{"formula": "Ge7SSe2Te4", "sg": "Cm", "case": "neutral Se-on-Te antisite (site 3 of 4), 42-atom cell, from the pure elements", "xc": "r²SCAN", "ΔEf [eV]": -0.26}
{"formula": "magnesium iron hydride", "sg": "Fm-3m, No. 225", "case": "neutral vacant Mg site, 36-atom supercell, referenced to the pure elements", "xc": "r²SCAN", "ΔEf [eV]": 4.52}
{"formula": "Zr4NbCN4", "sg": "Cm", "case": "neutral C interstitial, 30-atom cell, from the pure elements", "xc": "PET-MAD-S 1.6 (machine-learned potential)", "ΔEf [eV]": 3.73}
{"formula": "GaSc5N6", "sg": "C2/m, No. 12", "case": "neutral vacant Sc site (site 1 of 3), 36-atom supercell, referenced to the pure elements", "xc": "GGA-PBEsol", "remark": "doubtful", "ΔEf [eV]": 9.42}
{"formula": "SnGe", "sg": "R3m", "case": "neutral Sn vacancy (site 4 of 7), 42-atom cell, Sn-rich", "xc": "PBEsol+D3(BJ)", "remark": "doubtful: it includes the strain energy of another functional's geometry", "ΔEf [eV]": 1.15}
{"formula": "Li2UMo2O10", "sg": "P-1", "case": "neutral O vacancy (site 1 of 5), 30-atom cell, from the pure elements", "xc": "r²SCAN", "ΔEf [eV]": 5.02}
{"formula": "TlSbTeO6", "sg": "P312, No. 149", "case": "neutral Xe in an interstitial position, 27-atom supercell, referenced to the pure elements", "xc": "r²SCAN", "ΔEf [eV]": 2.76}
{"formula": "Hf4Se7Te", "sg": "P3m1", "case": "neutral Hf vacancy (site 4 of 4), 36-atom cell, from the pure elements", "xc": "rev-vdW-DF2", "ΔEf [eV]": 6.89}
{"formula": "V3Mo5", "sg": "Im-3m", "case": "neutral Mo vacancy (next to 2 Mo and 6 V), 32-atom cell, Mo-rich", "xc": "r2SCAN-L", "remark": "doubtful: it includes the strain energy of another functional's geometry", "ΔEf [eV]": 3.55}
{"formula": "HfZrAs2S2", "sg": "C2", "case": "neutral Hf vacancy, 30-atom cell, from the pure elements", "xc": "HSE", "remark": "doubtful: it includes the strain energy of another functional's geometry", "ΔEf [eV]": 6.50}
{"formula": "MnPbNa2Cl6", "sg": "R3, No. 146", "case": "neutral Cl self-interstitial, 30-atom supercell, referenced to the pure elements", "xc": "r²SCAN", "ΔEf [eV]": 0.39}
{"formula": "LaSc3Al8", "sg": "Cm", "case": "neutral La-on-Sc antisite (next to 12 Al and 4 Sc), 36-atom cell, from the pure elements", "xc": "r2SCAN-L", "remark": "doubtful: it includes the strain energy of another functional's geometry", "ΔEf [eV]": 0.34}
{"formula": "Zr2S3", "sg": "P-31c, No. 163", "case": "neutral Zr self-interstitial, 40-site supercell, μ_Zr at the Zr-rich limit", "xc": "HSE", "remark": "doubtful: it includes the strain energy of another functional's geometry", "ΔEf [eV]": -0.56}
{"formula": "ScHfPt4In2", "sg": "P-6m2", "case": "neutral Sc vacancy, 32-atom cell, from the pure elements", "xc": "PET-MAD-S 1.6 (machine-learned potential)", "ΔEf [eV]": 4.35}
{"formula": "Fe5Hf", "sg": "F-43m, No. 216", "case": "neutral vacant Hf site, 24-site supercell, μ_Fe at the Fe-rich limit", "xc": "r²SCAN", "ΔEf [eV]": 4.60}
{"formula": "Cd5Pb2Te7", "sg": "P1, No. 1", "case": "neutral vacant Te site (site 7 of 7), 28-atom supercell, referenced to the pure elements", "xc": "DFT-LDA", "remark": "doubtful: it includes the strain energy of another functional's geometry", "ΔEf [eV]": 2.19}
{"formula": "La4InCl5", "sg": "P-1", "case": "neutral La vacancy (next to 4 Cl and 2 In), 30-atom cell, from the pure elements", "xc": "SG4", "remark": "doubtful: it includes the strain energy of another functional's geometry", "ΔEf [eV]": 1.26}
{"formula": "AgZnGaSe3", "sg": "Cm", "case": "neutral Se-on-Ag antisite, 36-atom cell, from the pure elements", "xc": "r²SCAN", "ΔEf [eV]": 1.94}
{"formula": "SnCaSr2Te4", "sg": "P2/m, No. 10", "case": "neutral vacant Ca site, 32-atom supercell, referenced to the pure elements", "xc": "r2SCAN+rVV10", "ΔEf [eV]": 5.77}
{"formula": "Ca3SbBr3", "sg": "Pm-3m", "case": "neutral Ca vacancy, 28-atom cell, from the pure elements", "xc": "PET-OMat-S (machine-learned potential)", "ΔEf [eV]": 4.02}
{"formula": "GaEu3O6", "sg": "Cmc2_1, No. 36", "case": "neutral vacant O site (site 4 of 4), 40-atom supercell, referenced to the pure elements", "xc": "GGA-PBEsol", "ΔEf [eV]": 2.31}
{"formula": "Cd6Pb2Se5Te3", "sg": "P1, No. 1", "case": "neutral antisite Cd on the Te sublattice (site 3 of 3), 32-atom supercell, referenced to the pure elements", "xc": "GGA-PBEsol", "ΔEf [eV]": 2.30}
{"formula": "Mo2W2S5Te3", "sg": "P3m1, No. 156", "case": "neutral vacant Te site (site 2 of 3), 48-atom supercell, referenced to the pure elements", "xc": "GGA-PBEsol", "remark": "doubtful: it includes the strain energy of another functional's geometry", "ΔEf [eV]": 1.73}
{"formula": "InNbHfC", "sg": "P-3m1, No. 164", "case": "neutral Nb self-interstitial, 32-atom supercell, referenced to the pure elements", "xc": "MACE-MPA-0 (machine-learned potential)", "ΔEf [eV]": 4.43}
{"formula": "SnAuZr6", "sg": "Pm-3, No. 200", "case": "neutral antisite Sn on the Au sublattice, 32-atom supercell, referenced to the pure elements", "xc": "GGA-PBEsol", "ΔEf [eV]": 0.04}
{"formula": "Sn5Ag6", "sg": "C2/c, No. 15", "case": "neutral Ag self-interstitial, 44-site supercell, μ_Sn at the Sn-rich limit", "xc": "r2SCAN+D3(BJ)-ATM", "remark": "doubtful: it includes the strain energy of another functional's geometry", "ΔEf [eV]": -0.27}
{"formula": "ZnY4Se3", "sg": "Pm-3m, No. 221", "case": "neutral Se self-interstitial, 32-atom supercell, referenced to the pure elements", "xc": "rev-vdW-DF2", "remark": "doubtful: it includes the strain energy of another functional's geometry", "ΔEf [eV]": 0.12}
{"formula": "ZrVI6", "sg": "P-31m", "case": "neutral Ar interstitial, 24-atom cell, from the pure elements", "xc": "r²SCAN", "remark": "not the ground state; doubtful: it includes the strain energy of another functional's geometry", "ΔEf [eV]": 1.54}
{"formula": "CsRbIn2O2", "sg": "Cm", "case": "neutral In vacancy (site 2 of 2), 36-atom cell, from the pure elements", "xc": "r2SCAN+rVV10", "remark": "doubtful: it includes the strain energy of another functional's geometry", "ΔEf [eV]": 1.69}
{"formula": "Cd4KAs3", "sg": "R-3m, No. 166", "case": "neutral antisite As on the Cd sublattice (4-fold site), 32-atom supercell, referenced to the pure elements", "xc": "r²SCAN", "ΔEf [eV]": 1.66}
{"formula": "GaIn2P3", "sg": "R3, No. 146", "case": "neutral vacant Ga site (site 1 of 2), 24-atom supercell, referenced to the pure elements", "xc": "r²SCAN", "ΔEf [eV]": 4.77}
{"formula": "Mg2Cd2SeTe3", "sg": "C2", "case": "neutral Mg-on-Cd antisite (next to 4 Te), 32-atom cell, from the pure elements", "xc": "PET-OMat-S (machine-learned potential)", "ΔEf [eV]": -0.85}